Hf4MnRh3 (P4/mmm), +2.4% uniaxial strain along [110] by r²SCAN → volume per atom 16.9 Å^3/atom
intermetallic Rh<sub>3</sub>Au (Pm-3m) by PBEsol → density of states within about 0.2 eV of the Fermi energy 2.005 states/eV per atom, mean Fermi velocity ⟨v<sub>F</sub>⟩ 2.837 10⁵ m/s, isotropic shear modulus μ (Hill approximation) 98.15 GPa, E<sub>VRH</sub> 261.2 GPa, elastic stiffness c11 346.4 GPa, elastic stiffness c12 212.6 GPa
Ba<sub>3</sub>Mn<sub>2</sub>O<sub>5</sub> (barium manganese oxide) (Immm), using the Ba<sub>3</sub>Cu<sub>2</sub>O<sub>5</sub> cell parameters by HSE06 → calculated energy gap 0.00 eV
intermetallic Fe<sub>5</sub>RuPd<sub>4</sub> (Cmmm) by PBEsol → volume per atom 12.9 Å^3/atom